{"formula": "Ni9 O10", "sg": "P1̄, no. 2", "xc": "r²SCAN+U", "formation energy from the elements [eV per atom]": -1.1}
{"formula": "Ag1 Bi3 O36 Ta12", "sg": "P1, no. 1", "xc": "r²SCAN", "formation energy from the elements [eV per atom]": -2.7}
{"formula": "Mg8 N23 S1 Zr16", "sg": "Pm, no. 6", "case": "ISPIN = 1", "xc": "r²SCAN", "formation energy from the elements [eV per atom]": -1.7}
{"formula": "RbK2ScV2O8", "sg": "P-3m1", "xc": "r²SCAN+rVV10", "formation energy from the elements [eV per atom]": -2.8}
{"formula": "C2 Ga1 Ta4", "sg": "Cmcm, no. 63", "xc": "GGA-PBEsol", "formation energy from the elements [eV per atom]": -0.6}
{"formula": "Ga4 Y3 Zn7", "sg": "C2/m, no. 12", "xc": "MS2", "formation energy from the elements [eV per atom]": -0.5}
{"formula": "ordered Mg₀.₈Cd₀.₂Ag", "sg": "P4/mmm, no. 123", "xc": "r²SCAN", "formation energy from the elements [eV per atom]": -0.2}
{"formula": "BaLaZnRuO6", "sg": "P1", "xc": "r²SCAN", "formation energy from the elements [eV per atom]": -2.4}
{"formula": "CaMoO4", "sg": "P4/nbm", "xc": "r²SCAN", "formation energy from the elements [eV per atom]": -2.7, "experiment": "CaMoO4 (I41/a): formation enthalpy -369.5 kcal/mol, or -2.671 eV/atom (298 K)"}
{"formula": "Rb2 Te5", "sg": "C2/m, no. 12", "xc": "r²SCAN+rVV10", "formation energy from the elements [eV per atom]": -0.6}
{"formula": "thortveitite-type Sc2Ge2O7", "sg": "C2/m", "xc": "r²SCAN", "formation energy from the elements [eV per atom]": -2.8}
{"formula": "ordered Mg₀.₇₅Hg₀.₂₅S", "sg": "P4̄3m, no. 215", "xc": "r²SCAN", "formation energy from the elements [eV per atom]": -1.3}
{"formula": "Na2 O10 Sm2 Ti3", "sg": "I4/mmm, no. 139", "xc": "r²SCAN", "formation energy from the elements [eV per atom]": -3.3}
{"formula": "Ru1 Sb3 Zr5", "sg": "P6₃/mcm, no. 193", "xc": "r²SCAN", "formation energy from the elements [eV per atom]": -0.7}
{"formula": "Ag2 Se2 Sr1", "sg": "P3̄m1, no. 164", "xc": "r²SCAN", "formation energy from the elements [eV per atom]": -1.0}
{"formula": "PbMnTeO6", "sg": "P312", "xc": "r²SCAN+U", "formation energy from the elements [eV per atom]": -1.5}
{"formula": "Ag3SbS4", "sg": "Pmn21", "xc": "HSE", "formation energy from the elements [eV per atom]": -0.2}
{"formula": "Ge3 Hf3 Mo2", "sg": "P6₃/mcm, no. 193", "xc": "r²SCAN", "formation energy from the elements [eV per atom]": -0.6}
{"formula": "Ta2BS", "sg": "P63/mmc", "xc": "r²SCAN", "formation energy from the elements [eV per atom]": -0.9}
{"formula": "O4 Rb3 Ta1", "sg": "Pnma, no. 62", "xc": "r²SCAN", "formation energy from the elements [eV per atom]": -2.4}
{"formula": "orthorhombic strontium digermanide", "xc": "r²SCAN", "formation energy from the elements [eV per atom]": -0.6}
{"formula": "SnTa2O6", "sg": "C2/c", "xc": "HSE", "formation energy from the elements [eV per atom]": -2.6}
{"formula": "C25 Hf12 Ti36", "sg": "P3̄1m, no. 162", "case": "ISPIN = 1", "xc": "r²SCAN", "formation energy from the elements [eV per atom]": -0.7}
{"formula": "LuGaO3", "sg": "P63cm", "xc": "r²SCAN+rVV10", "formation energy from the elements [eV per atom]": -3.0}